Simulation summary

* antipolar orthorhombic (Pbca) HfO<sub>2</sub> doped with 12.5 cat.% La, charge-compensated by oxygen vacancies on 3.12% of the O sites, epitaxially strained to the (001) plane of the polar phase at 0% biaxial strain, in its own lowest-energy orientation, single Hf<sub>28</sub>La<sub>4</sub>O<sub>62</sub> SQS: r2SCAN+rVV10 (remark: not checked against measurements) short lattice constant of the pseudocubic cell 5.094 Å, second-longest pseudocubic lattice parameter 5.134 Å, maximum pseudocubic lattice parameter 5.269 Å
* (Y,Mo)-codoped HfO<sub>2</sub> in the non-polar Pbcn phase, with Y on 6.25% and Mo on 3.12% of cation sites, 0 GPa, Hf<sub>29</sub>Y<sub>2</sub>MoO<sub>64</sub> quasirandom supercell, single configuration: LDA (remark: not checked against measurements) short lattice constant of the pseudocubic cell 4.907 Å, second-longest pseudocubic lattice parameter 5.150 Å, maximum pseudocubic lattice parameter 5.640 Å
* polar orthorhombic (Pca21) HfO<sub>2</sub> with Y on 6.25% of the cation sites and compensating vacancies on 1.56% of the O sites, epitaxially strained to the (001) plane of the polar phase at 0% biaxial strain, in its own lowest-energy orientation, single Hf<sub>30</sub>Y<sub>2</sub>O<sub>63</sub> SQS: PBEsol (remark: not checked against measurements) short lattice constant of the pseudocubic cell 5.033 Å, second-longest pseudocubic lattice parameter 5.071 Å, maximum pseudocubic lattice parameter 5.241 Å
* antipolar orthorhombic (Pbca) HfO<sub>2</sub> doped with 6.25 cat.% Gd, charge-compensated by oxygen vacancies on 1.56% of the O sites, epitaxially strained to the (111) plane of the polar phase at -2% biaxial strain, in its own lowest-energy orientation, single Hf<sub>30</sub>Gd<sub>2</sub>O<sub>63</sub> SQS: r2SCAN+rVV10 (remark: not checked against measurements) short lattice constant of the pseudocubic cell 4.998 Å, second-longest pseudocubic lattice parameter 5.041 Å, maximum pseudocubic lattice parameter 5.191 Å
* (Sr, Ta)-codoped t-ZrO<sub>2</sub> (P42/nmc) with dopants on 6.25% and 12.5% of cation sites, respectively, 0 GPa, Zr<sub>26</sub>Ta<sub>4</sub>Sr<sub>2</sub>O<sub>64</sub> quasirandom supercell, single configuration: PBEsol (remark: not checked against measurements; the tetragonal cell is distorted, and is tetragonal only on average; the atoms moved further after the cell was relaxed, which leaves some stress) short lattice constant of the pseudocubic cell 5.086 Å, second-longest pseudocubic lattice parameter 5.104 Å, maximum pseudocubic lattice parameter 5.286 Å
* polar orthorhombic (Pca21) HfO<sub>2</sub> with Er on 6.25% of the cation sites and compensating vacancies on 1.56% of the O sites, epitaxially strained to the (001) plane of the polar phase at -2% biaxial strain, in its own lowest-energy orientation, single Hf<sub>30</sub>Er<sub>2</sub>O<sub>63</sub> SQS: LDA (remark: not checked against measurements) short lattice constant of the pseudocubic cell 4.891 Å, second-longest pseudocubic lattice parameter 5.089 Å, maximum pseudocubic lattice parameter 5.215 Å
* antipolar orthorhombic Pbca HfO<sub>2</sub> with 3.12% uncompensated O vacancies on the O sites, pseudomorphic to the polar phase's (001) plane biaxially strained by +2%, adopting its own minimum-energy orientation, Hf<sub>32</sub>O<sub>62</sub> cell: r2SCAN+rVV10 (remark: not checked against measurements) short lattice constant of the pseudocubic cell 4.908 Å, second-longest pseudocubic lattice parameter 5.115 Å, maximum pseudocubic lattice parameter 5.335 Å
* monoclinic P21/c phase of HfO<sub>2</sub> with 3.12 cat.% Ca, a compensating O-vacancy site fraction of 1.56% and an uncompensated one of 3.12%, 0 GPa, Hf<sub>31</sub>CaO<sub>61</sub> quasirandom supercell, single configuration: PBEsol (remark: not checked against measurements; a structure wasn't relaxed in its final electronic state) short lattice constant of the pseudocubic cell 5.099 Å, second-longest pseudocubic lattice parameter 5.172 Å, maximum pseudocubic lattice parameter 5.270 Å
* non-polar orthorhombic (Pbcn) Hf0.75Zr0.25O2 with Ge on 3.12% of the cation sites, stress-free, one quasi-random Hf23Zr8GeO64 cell: PBEsol (remark: not checked against measurements) short lattice constant of the pseudocubic cell 4.915 Å, second-longest pseudocubic lattice parameter 5.183 Å, maximum pseudocubic lattice parameter 5.685 Å
* lanthanum and tantalum co-doped Hf<sub>0.5</sub>Zr<sub>0.5</sub>O<sub>2</sub>, antipolar orthorhombic phase (Pbca), at 6.25% and 6.25% of cation sites, respectively, epitaxially strained to the (001) plane of the polar phase at -2% biaxial strain, in its own lowest-energy orientation, single Hf<sub>14</sub>Zr<sub>14</sub>La<sub>2</sub>Ta<sub>2</sub>O<sub>64</sub> SQS: PBEsol (remark: not checked against measurements) short lattice constant of the pseudocubic cell 4.970 Å, second-longest pseudocubic lattice parameter 5.158 Å, maximum pseudocubic lattice parameter 5.257 Å
* antipolar orthorhombic (Pbca) ZrO2 with S on 6.25% of the anion sites, σ = 0, Zr<sub>32</sub>O<sub>60</sub>S<sub>4</sub> supercell: PBEsol (remark: not checked against measurements) short lattice constant of the pseudocubic cell 5.067 Å, second-longest pseudocubic lattice parameter 5.122 Å, maximum pseudocubic lattice parameter 5.328 Å
* antipolar orthorhombic (Pbca) Hf<sub>0.75</sub>Zr<sub>0.25</sub>O<sub>2</sub> doped with 3.12 cat.% Ca, charge-compensated by oxygen vacancies on 1.56% of the O sites, 0 GPa, Hf<sub>23</sub>Zr<sub>8</sub>CaO<sub>63</sub> quasirandom supercell, single configuration: PBEsol (remark: not checked against measurements) short lattice constant of the pseudocubic cell 5.003 Å, second-longest pseudocubic lattice parameter 5.074 Å, maximum pseudocubic lattice parameter 5.232 Å
* Sc-P co-doped m-HfO<sub>2</sub> (P21/c), 3.12 cat% Sc and 3.12 cat% P, 0 GPa, Hf<sub>30</sub>ScPO<sub>64</sub> quasirandom supercell, single configuration: r2SCAN (remark: not checked against measurements) short lattice constant of the pseudocubic cell 5.120 Å, second-longest pseudocubic lattice parameter 5.161 Å, maximum pseudocubic lattice parameter 5.338 Å
* non-polar orthorhombic (Pbcn) Hf0.5Zr0.5O2 with S on 6.25% of the anion sites, stress-free, one quasi-random Hf16Zr16O60S4 cell: r2SCAN+rVV10 (remark: not checked against measurements) short lattice constant of the pseudocubic cell 5.053 Å, second-longest pseudocubic lattice parameter 5.235 Å, maximum pseudocubic lattice parameter 5.686 Å
* gallium-doped tetragonal Hf<sub>0.75</sub>Zr<sub>0.25</sub>O<sub>2</sub> (space group P42/nmc) with Ga on 6.25% of its cation sites and compensating vacancies on 1.56% of its O sites, 0 GPa, Hf<sub>23</sub>Zr<sub>7</sub>Ga<sub>2</sub>O<sub>63</sub> quasirandom supercell, single configuration: PBEsol (remark: not checked against measurements; the tetragonal cell is distorted, and is tetragonal only on average) short lattice constant of the pseudocubic cell 5.057 Å, second-longest pseudocubic lattice parameter 5.074 Å, maximum pseudocubic lattice parameter 5.172 Å
* antipolar orthorhombic (Pbca) ZrO<sub>2</sub> doped with 6.25 cat.% Ga, charge-compensated by oxygen vacancies on 1.56% of the O sites, epitaxially strained to the (111) plane of the polar phase at -3% biaxial strain, in its own lowest-energy orientation, single Zr<sub>30</sub>Ga<sub>2</sub>O<sub>63</sub> SQS: r2SCAN (remark: not checked against measurements) short lattice constant of the pseudocubic cell 4.981 Å, second-longest pseudocubic lattice parameter 5.058 Å, maximum pseudocubic lattice parameter 5.208 Å
* barium and niobium co-doped ZrO<sub>2</sub>, antipolar orthorhombic phase (Pbca), at 3.12% and 6.25% of cation sites, respectively, 0 GPa, Zr<sub>29</sub>Nb<sub>2</sub>BaO<sub>64</sub> quasirandom supercell, single configuration: PBEsol (remark: not checked against measurements) short lattice constant of the pseudocubic cell 5.036 Å, second-longest pseudocubic lattice parameter 5.089 Å, maximum pseudocubic lattice parameter 5.261 Å
* ZrO<sub>2</sub> + 12.5 at.% Ti (cation basis), orthorhombic Pbca, antipolar, epitaxially strained to the (111) plane of the polar phase at +2% biaxial strain, in its own lowest-energy orientation, single Zr<sub>28</sub>Ti<sub>4</sub>O<sub>64</sub> SQS: LDA (remark: not checked against measurements) short lattice constant of the pseudocubic cell 4.990 Å, second-longest pseudocubic lattice parameter 5.033 Å, maximum pseudocubic lattice parameter 5.222 Å
* antipolar orthorhombic (Pbca) Hf0.5Zr0.5O2 with Ce on 12.5% of the cation sites, clamped to the polar phase's (001) plane at +2% biaxial strain, in its own lowest orientation, one quasi-random Hf14Zr14Ce4O64 cell: r2SCAN+rVV10 (remark: not checked against measurements) short lattice constant of the pseudocubic cell 4.990 Å, second-longest pseudocubic lattice parameter 5.195 Å, maximum pseudocubic lattice parameter 5.394 Å
* silicon and titanium co-doped HfO<sub>2</sub>, antipolar orthorhombic phase (Pbca), at 3.12% and 3.12% of cation sites, respectively, 0 GPa, Hf<sub>30</sub>SiTiO<sub>64</sub> quasirandom supercell, single configuration: LDA (remark: not checked against measurements) short lattice constant of the pseudocubic cell 4.930 Å, second-longest pseudocubic lattice parameter 4.991 Å, maximum pseudocubic lattice parameter 5.151 Å
* antipolar orthorhombic (Pbca) Hf<sub>0.25</sub>Zr<sub>0.75</sub>O<sub>2</sub> doped with 12.5 cat.% Ga, charge-compensated by oxygen vacancies on 3.12% of the O sites, 0 GPa, Zr<sub>21</sub>Hf<sub>7</sub>Ga<sub>4</sub>O<sub>62</sub> quasirandom supercell, single configuration: PBEsol (remark: not checked against measurements) short lattice constant of the pseudocubic cell 5.023 Å, second-longest pseudocubic lattice parameter 5.055 Å, maximum pseudocubic lattice parameter 5.181 Å
* antipolar orthorhombic (Pbca) ZrO2 with Gd on 12.5% of the cation sites and compensating vacancies on 3.12% of the O sites, clamped to the polar phase's (111) plane at 0% biaxial strain, in its own lowest orientation, one quasi-random Zr28Gd4O62 cell: LDA (remark: not checked against measurements) short lattice constant of the pseudocubic cell 5.055 Å, second-longest pseudocubic lattice parameter 5.115 Å, maximum pseudocubic lattice parameter 5.195 Å
* Mg-Mo co-doped m-HfO<sub>2</sub> (P21/c), 6.25 cat% Mg and 6.25 cat% Mo, 0 GPa, Hf<sub>28</sub>Mg<sub>2</sub>Mo<sub>2</sub>O<sub>64</sub> quasirandom supercell, single configuration: r2SCAN (remark: not checked against measurements) short lattice constant of the pseudocubic cell 5.097 Å, second-longest pseudocubic lattice parameter 5.158 Å, maximum pseudocubic lattice parameter 5.284 Å
* antipolar Pbca Hf<sub>0.5</sub>Zr<sub>0.5</sub>O<sub>2</sub> co-doped with 6.25% Al and 3.12% Ti on the cation sublattice and charge-compensated by 1.56% vacancies on the O sublattice, 0 GPa, Zr<sub>15</sub>Hf<sub>14</sub>Al<sub>2</sub>TiO<sub>63</sub> quasirandom supercell, single configuration: r2SCAN (remark: not checked against measurements) short lattice constant of the pseudocubic cell 5.005 Å, second-longest pseudocubic lattice parameter 5.047 Å, maximum pseudocubic lattice parameter 5.217 Å
* polar orthorhombic (Pca21) ZrO2 with Al on 6.25% of the cation sites and Ta on 6.25% of the cation sites, clamped to the polar phase's (001) plane at -2% biaxial strain, in its own lowest orientation, one quasi-random Zr28Al2Ta2O64 cell: LDA (remark: not checked against measurements) short lattice constant of the pseudocubic cell 4.877 Å, second-longest pseudocubic lattice parameter 5.103 Å, maximum pseudocubic lattice parameter 5.220 Å
* polar orthorhombic (Pca21) ZrO2 with In on 6.25% of the cation sites and compensating vacancies on 1.56% of the O sites, clamped to the polar phase's (111) plane at 0% biaxial strain, in its own lowest orientation, one quasi-random Zr30In2O63 cell: r2SCAN+rVV10 (remark: not checked against measurements) short lattice constant of the pseudocubic cell 5.069 Å, second-longest pseudocubic lattice parameter 5.096 Å, maximum pseudocubic lattice parameter 5.276 Å
* Ge-Ce co-doped m-ZrO<sub>2</sub> (P21/c), 3.12 cat% Ge and 3.12 cat% Ce, 0 GPa, Zr<sub>30</sub>GeCeO<sub>64</sub> quasirandom supercell, single configuration: LDA (remark: not checked against measurements) short lattice constant of the pseudocubic cell 5.095 Å, second-longest pseudocubic lattice parameter 5.162 Å, maximum pseudocubic lattice parameter 5.273 Å
* t-phase Hf<sub>0.75</sub>Zr<sub>0.25</sub>O<sub>2</sub> (space group P42/nmc) with 3.12 cation% Si, 0 GPa, Hf<sub>23</sub>Zr<sub>8</sub>SiO<sub>64</sub> quasirandom supercell, single configuration: PBEsol (remark: not checked against measurements; the tetragonal cell is distorted, and is tetragonal only on average) short lattice constant of the pseudocubic cell 5.049 Å, second-longest pseudocubic lattice parameter 5.067 Å, maximum pseudocubic lattice parameter 5.192 Å
* (Si, Ce)-codoped t-Hf<sub>0.5</sub>Zr<sub>0.5</sub>O<sub>2</sub> (P42/nmc) with dopants on 3.12% and 3.12% of cation sites, respectively, 0 GPa, Hf<sub>15</sub>Zr<sub>15</sub>SiCeO<sub>64</sub> quasirandom supercell, single configuration: r2SCAN (remark: not checked against measurements; the tetragonal cell is distorted, and is tetragonal only on average) short lattice constant of the pseudocubic cell 5.086 Å, second-longest pseudocubic lattice parameter 5.087 Å, maximum pseudocubic lattice parameter 5.239 Å
* tetragonal P42/nmc Hf<sub>0.5</sub>Zr<sub>0.5</sub>O<sub>2</sub> co-doped with Al on 6.25% of cation sites and Cl on 3.12% of anion sites, 0 GPa, Hf<sub>15</sub>Zr<sub>15</sub>Al<sub>2</sub>O<sub>62</sub>Cl<sub>2</sub> quasirandom supercell, single configuration: LDA (remark: not checked against measurements) short lattice constant of the pseudocubic cell 5.039 Å, second-longest pseudocubic lattice parameter 5.046 Å, maximum pseudocubic lattice parameter 5.158 Å
* Ba-Nb co-doped m-ZrO<sub>2</sub> (P21/c), 6.25 cat% Ba and 12.5 cat% Nb, 0 GPa, Zr<sub>26</sub>Nb<sub>4</sub>Ba<sub>2</sub>O<sub>64</sub> quasirandom supercell, single configuration: HSE06 (remark: not checked against measurements; the monoclinic phase is strongly distorted) short lattice constant of the pseudocubic cell 5.167 Å, second-longest pseudocubic lattice parameter 5.214 Å, maximum pseudocubic lattice parameter 5.437 Å
* La-V co-doped m-HfO<sub>2</sub> (P21/c), 3.12 cat% La and 3.12 cat% V, 0 GPa, Hf<sub>30</sub>LaVO<sub>64</sub> quasirandom supercell, single configuration: LDA (remark: not checked against measurements) short lattice constant of the pseudocubic cell 5.057 Å, second-longest pseudocubic lattice parameter 5.152 Å, maximum pseudocubic lattice parameter 5.208 Å